Calculated properties

* Br-terminated Ge(100)-(2×1) (one Br per dimer atom), etch step Br2(g) → Br (on a further Ge) + Br (on the site's neighbour Ge and the site's own Ge), with the surface's Ge-Ge (the named bond) parted (the first reaction of Br2 near the Ge-Ge back bond of (*Ge)2(*GeBr)GeBr), simulation cell of 1.28 nm²: r2SCAN+rVV10 (remark: so low a frequency is only rough) lower bound on the imaginary frequency of the transition state 70 1/cm
* Bi3SbTe6 [R-3m], point defect Zn_i, alloy with ordered site occupancies: DD-RSH-CAM (remark: a further charge may be stable; a lower state may be missing; this method missed its lab check) most positive stable charge state 2 e, lower limit of the stable charge states 0.00 e
* CH3CH(CH3)OH* on O-precovered Mo(110), 10.7 O nm⁻², in-plane cell area 1.12 nm²: optB88-vdW//rev-vdW-DF2 (remark: the same calculation in rev-vdW-DF2 missed its lab check on clean surfaces; the layer has a lower arrangement that the search missed) binding energy to the surface (negative if bound) -1.45 eV
* pseudomorphic Al0.25Ga0.75As on GaAs(001), Al atom (bonded to 1 Ga at 2.39 Å and 3 As at 2.46 to 2.47 Å; bonded to the added Ga; 3.5 Å into the Al0.25Ga0.75As from the interface) at Ga on As's site (charge -2; 5.0 Å into the Al0.25Ga0.75As from the interface) in a stack: r2SCAN ΔSCF on HSE06 geometries (remark: atoms' shifts narrowly missed their lab check; one small model of the interface; the alloy is an ordered stand-in; the frozen core made Al's shifts 12% off in test molecules) Al 2p binding energy shift referenced to the average in the interior of defect-free Al0.25Ga0.75As -1.33 eV
* aqueous cleavage of the Si-Ge bond of Si(OH)2-Ge on an edge of a ten-atom cage cut from silicon and capped with H, as on a (100) face, with Si elsewhere (a cluster model of SiGe) by water, associative route in pure H₂O, 3 explicit waters in addition to the reactants: LC-ωPBE-D3(BJ)/SMD//B3LYP-D4 (remark: this method missed its lab check; ωB97M-V's barriers for Ge and SiGe are far above those from measured etch rates) largest free energy barrier at 25 °C measured from the reactants or any preceding minimum 68.0 kJ/mol, per-bond log10 TST rate (rate in s⁻¹) in water alone at T = 25 °C 0.9
* RhAl [Pm-3m], unsupported (111) film with a thickness of 0.43 nm, made, 5 atomic planes, both outermost planes Al, [1-21] transport at 300 K: PBEsol on rescaled r2SCAN geometries (remark: not checked against measurements) ballistic conductance per unit width 3.33 G₀/nm, G_ballistic/A 0.601 ×10¹⁵ S/m², Sharvin conductance per unit area relative to the bulk value 1.38, conductivity relative to bulk at the same constant relaxation time 0.819
* Ge,Ti-codoped polar orthorhombic ZrO2 (Pca2₁) with 6.25% Ge and 6.25% Ti on the cation sites, zero pressure, single Zr28Ge2Ti2O64 SQS realization, uniform (no nucleation or domain walls) switching through the tetragonal phase: PBEsol (remark: not checked against measurements; the polar phase is strongly distorted) polarization switching barrier 21.7 meV per formula unit, energy of the switched state relative to the initial state, with the dopant sites unchanged 9.3 meV per formula unit, spontaneous polarisation along c, taken as half the switched charge 42.7 μC cm⁻²
* 3C-SiC [F-43m], B_Si–C_Si, 3C host, defect with charge +1 and Cs point-group symmetry: PBEsol at r2SCAN's lattice (remark: the structure may be metastable in r2SCAN) d_min(C–C) at the defect 1.519 Å, ⟨d(B–C)⟩ over 3 C neighbors of the defect B 1.632 Å
* clean θ-TaN(0001) slab terminated in Ta, ordered monolayer of the carboxylic acid C7H6O2 (R-COOH → RCOO* + ½ H2, R = phenyl), packing density 4.48 molecules/nm², 2 per supercell: optB88-vdW on rev-vdW-DF2 geometries (remark: not checked against measurements; the uncoated surface has a lower, rebuilt form; a carboxylate has bent over, and binds through its carbon too; a packing with broken molecules is lower, so the layer may not last) SAM formation energy per molecule vs the unfunctionalized surface and gas-phase precursor (negative if exothermic) -3.59 eV
* α-cristobalite SiO2(101) with 4.9 single silanols per nm², reaction Al-O-H* + SiH(NMe2)3 → Al-O-SiH(NMe2)2* + HNMe2 (next cycle's ligand exchange; following O-H* + AlMe3 → O-AlMe2* + CH4 and then O-AlMe2* + H2O → O-AlMe(OH)* + CH4 and then O-AlMe(OH)* + H2O → O-Al(OH)2* + CH4; the grafted Al is bonded to one O and one OH of the surface), 1.63 nm² cell: HSE06-D3(BJ)//r2SCAN+rVV10 (remark: not checked against measurements; the starting surface has a lower form) adsorption energy prior to reaction (negative values indicate binding) -1.12 eV, reaction energy after byproduct desorption, relative to the separated reactants -0.95 eV, ΔE_rxn (separated reactants → separated products, best site found) -1.48 eV, ΔE_rxn from separated reactants to products still adsorbed on the surface -1.36 eV, desorption energy of the gas-phase product 0.41 eV
* reaction of [Hf(OH)6]²⁻ with C9H7NO in water to give [Hf(C9H6NO)(OH)5]²⁻ and H2O, ligand, in any protonation state: 8-hydroxyquinolinate: ωB97M-V/SMD//B3LYP-D4 with no outer waters (remark: not checked against measurements, and ωB97M-V/SMD's mean absolute error on binding constants is 9.3 log units) decimal logarithm of the equilibrium constant K at 25 °C 1.7, standard Gibbs free energy change for the reaction at 25 °C -9.6 kJ/mol
* NH2/H-terminated GaN(10-10) (one NH2 on each surface Ga, one H on each surface N), band of the Ga-N stretch of NH bonded to Ga and Si (mixed with the Si-N stretch of NH bonded to Ga and Si; one mode per cell) at the reacting site after the step N-H* + SiMe3(NMe2) → N-SiMe3* + HNMe2, in-plane cell area of 1.0 nm²: r2SCAN+rVV10 (remark: not checked against measurements; the product may have lower forms) integrated IR absorption intensity per cell, polarised along the surface normal 1.6 km/mol
* reaction 2 Co(iPr-amd)2(g) + 11 Al(CH3)3(g) + 19/2 H2(g) → Co2Al9(s) + 2 AlH2(iPr-amd)(g) + 6 CH3CHCH2(g) + 4 HCN(g) + 27 CH4(g), iPr-amd: N,N'-diisopropylacetamidinate: r2SCAN+rVV10//rev-vdW-DF2 (remark: this method missed its lab check, putting depositions too far uphill) reaction energy (electronic) -12.54 eV, reaction Gibbs energy at 200 °C with all gaseous species at partial pressures of 1 bar -20.46 eV, reaction Gibbs energy at 300 °C with all gaseous species at partial pressures of 1 bar -22.23 eV, reaction Gibbs energy at 400 °C with all gaseous species at partial pressures of 1 bar -23.90 eV
* reaction Mo((CH3)3CN)2(N(CH3)2)2* → Mo((CH3)3CN)2(CH3NCH2)(N(CH3)2)* + H* on Si-terminated tetragonal MoSi2(112) precovered with 4.8 CH3 per nm², in-plane cell area 1.65 nm²: RPBE//rev-vdW-DF2 (remark: the barrier may be too high, as the path starts above the reactants' lowest state; the surface itself rearranges; the layer rearranges into a higher form than its reference, and a lower one may exist) Ea,app (from the gas-phase reactant) 3.20 eV
* reaction Ni(Me-amd)2(g) + [Al(CH3)2Cl]2(g) → NiAl(s) + Al(Me-amd)Cl2(g) + CH3NC(CH3)NCH2(g) + 1/2 H2(g) + 4 CH3(g), Me-amd: N,N'-dimethylacetamidinate: CCSD(T) with measured sublimation enthalpies and rev-vdW-DF2's formation energy of the solid reaction enthalpy at 298 K 5.87 eV
* amorphous Ga-Zn oxide (Ga:Zn = 5:1), O atom (bonded to 3 Ga at 1.89 to 1.94 Å) (the higher in coupling of 2 such), defect-free, quenched sample 6: r²SCAN (remark: such values missed their lab check; a learned potential made the glass) ¹⁷O quadrupole coupling C_Q (eQV_zz/h) 6.81 MHz, η (EFG) 0.41
* amorphous multicomponent oxide with In, Ga and Zn cations in a mole ratio of 1:3:2, O atom (of a hydroxyl; neighbours Zn at 2.05 Å (which has 4 O), Zn at 2.15 Å (4 O), In at 2.30 Å (5 O); H at 0.970 Å; 0.97 Å from the defect) at interstitial H (charge -1; as a hydroxyl; nearest metals Zn at 2.6 Å, Zn at 2.7 Å, Ga at 2.7 Å, In at 2.8 Å and Ga at 2.9 Å): LAK ΔSCF on r2SCAN geometries (remark: a learned potential made the glass; metals trap two of the electrons, and in HSE06 such forms are almost never as stable as charge +1; without the cell's charged background, about 0.2 eV higher per unit of positive charge) ΔEB(O 1s) with respect to the pristine-film O average 0.55 eV
* monoclinic ZrO2 [P2_1/c], Hf_Zr–La_Zr, charge 0, spin 1/2, about C1 symmetry, nucleus: Zr with 7 O at 2.01 to 2.35 Å, 2.12 Å from the atom with the most spin: HSE06 (remark: a lower, rearranged state exists; the isotropic part lacks core polarization) b(⁹¹Zr) (axial hf coupling, A∥ = a + 2b) -0.96 MHz
* amorphous In-Ga-Zn oxide (In:Ga:Zn = 3:2:1), O atom (bonded to 2 In and 2 Ga; 3.76 Å from the defect) at interstitial H (charge +1; as a hydroxyl; nearest metals In at 2.5 Å, Zn at 2.5 Å, Zn at 2.8 Å, In at 2.9 Å and In at 3.0 Å): HSE06 on r2SCAN geometries (remark: such values missed their lab check; a learned potential made the glass) ¹⁷O quadrupole coupling C_Q (eQV_zz/h) 2.89 MHz
* niobium volume diffusion in crystalline fcc iridium: r²SCAN (remark: this method missed its lab check) Arrhenius activation energy for diffusion, including any point-defect formation term 4.36 eV
* amorphous Al2O3 surface with OH at an areal density of 7.2 nm⁻², N atom (bonded to C and W; accepting an H bond from O) of intact adsorbed W(NtBu)2(NMe2)2, adsorbed at a surface density of 0.45 × 10¹⁴ per cm²: r2SCAN ΔSCF on r2SCAN+rVV10 geometries (remark: its lab check passed, but had no case like this; one small patch, and a learned potential made the glass; the surface is metastable, as it has a lower form; at best metastable, as a reacted form is lower) BE(N 1s) relative to E_vac of the surface prior to adsorption (single-line experimental calibration) 402.29 eV
* β-Si3N4(10-10) with 4.5 NH2 and 4.5 NH per nm², after adsorbing 0.8 HCl per nm², reaction HCl(g) → HCl(surface, split or whole), 1.32 nm² cell: rev-vdW-DF2//r2SCAN+rVV10 (remark: not checked against measurements) mean differential reaction energy over the range from zero to this coverage -1.47 eV
* pristine Ta(110), C atom (in C6H18N3Ti; bonded to 3 H and N; C-N 1.44 Å) of the adsorbed product of the step Ti(NMe2)4 → Ti(NMe2)3* + NMe2*, adsorbed at a surface density of 0.81 × 10¹⁴ per cm²: r2SCAN ΔSCF on r2SCAN+rVV10 geometries (remark: not checked against measurements; the product may have lower forms; the hole is probably overscreened in this small cell) core-level C 1s binding-energy shift (relative to C bonded to 3 H and N in gaseous Ti(NMe2)4, a mean over 8 such atoms, after adding the adsorbate-free surface's work function) -0.31 eV, final-state (screening) part of the C 1s shift (relative to C bonded to 3 H and N in gaseous Ti(NMe2)4, a mean over 8 such atoms, after adding the adsorbate-free surface's work function) -1.81 eV
* reaction Mo(OH)Cl4* + H* → MoCl4* + H2O* on Si-terminated Mo5Si3(110): harmonic transition-state theory on rev-vdW-DF2 (remark: this method missed its lab check on barriers; a bond is so stretched that an adsorbate may be little more than its pieces; the barrier may be far too high, as the path may not begin at the reactant's lowest pose; only an estimate, as no saddle converged; further bonds break past the saddle) base-10 logarithm of the per-site reverse rate constant in s⁻¹ at 300 °C and unit coverages 4.0
* amorphous HfO2 on an amorphous In2O3 substrate, added S atom (bonded to 3 O at 1.50 to 1.51 Å and 1 In at 2.68 Å; 2.2 Å into the amorphous HfO2 from the interface) at an O vacancy with added S (charge +6; 2.2 Å into the amorphous HfO2 from the interface) in a stack: HSE06 ΔSCF (remark: atoms' shifts narrowly missed their lab check; one small model of the interface; includes a wider rearrangement of the stack) S 2p3/2 core level to amorphous In2O3 VBM energy separation (calibrated to one measured peak) 166.41 eV
* a free-standing (001) film of 6 cation layers cut from antipolar orthorhombic (Pbca) Hf0.5Zr0.5O2, indexed on a 10.0 × 5.2 × 5.1 Å cell, Hf and Zr in alternate planes, bare, doped with 2 La for Hf and 1 O vacancy per 53 Å² cell, dopants in the outermost cation layer: r2SCAN+rVV10 (remark: this method missed its lab check; the doped film is only metastable with the dopants in the middle) energy change on moving La from the middle of the film to the given site (negative if favorable) -1.412 eV per La
* reaction Co(tmeda)Cl2* → Co(tmeda)Cl* + Cl* on Si-terminated CoSi2(111) precovered with 8.1 H per nm², 1.49 nm² cell, tmeda: tetramethylethylenediamine: rev-vdW-DF2 (remark: this method missed its lab check on clean surfaces' barriers; an adsorbed state may be short-lived; it may split as it lands; the layer has a lower arrangement that the search missed; the barrier may be far too high, as the path may not begin at the reactant's lowest pose; the barrier may be far too high, as the top wasn't joined to the reactant; no saddle, as the path falls straight to the products) activation energy along the proposed path, from the adsorbed reactant 0.27 eV
* ordered Hf0.5Zr0.5O2 [Pc], Mg_Hf–Ta_Hf, polar orthorhombic phase, Hf and Zr in alternate (001) planes, charge 0, spin 1/2, about C1 symmetry, nucleus: O with 2 Zr at 2.05 to 2.13 Å and 1 Hf at 2.15 Å, 2.8 Å from the atom with the most spin: PBEsol on HSE06 geometries ¹⁷O Fermi contact term -3.81 MHz, ¹⁷O anisotropic hfi parameter (A∥ − a)/2 -4.93 MHz, ¹⁷O nuclear quadrupole coupling e²Qq/h 1.89 MHz, atomic spin population (Voronoi partitioning) 0.029 electrons
* Nb2N [P-31m], silicon diffusing interstitially: RPBE on r2SCAN geometries (remark: not checked against measurements) E_int − E_min, with E_int for the true interstitial and E_min for the lowest-energy form, on a host site 0.62 eV
* Ge•(Si₂Ge) dangling bond near the relaxed Si0.5Ge0.5(001)/SiO2 boundary, 0.9 Å into the Si0.5Ge0.5 from interface 1, total charge 0, reaction: Ge• + H2 → Ge-H + H: LC-ωPBE (remark: one path at one site in one model; the same calculation in HSE06 missed its lab check) reaction energy at infinite separation of reactants and products 1.12 eV
* Si0.5Ge0.5(100)-2×1 with 1 ML of Cl (one on every dimer atom), O atom (bonded to Si and Ge of the surface) of reacted O3 (split into 2 × O (on Si) and O (on Ge and Si)), adsorbed at a surface density of 0.82 × 10¹⁴ per cm²: HSE06 ΔSCF on r2SCAN+rVV10 geometries (remark: one random arrangement of the alloy; other products may be lower) BE(O 1s) relative to E_vac of the surface prior to adsorption (single-line experimental calibration) 536.57 eV
* gaseous InCp, name: (cyclopentadienyl)indium: G0W0@ωB97X-D3(BJ)//ωB97X-D3(BJ) ionisation energy of occupied level 1, counted from the highest, degenerate levels grouped 8.5 eV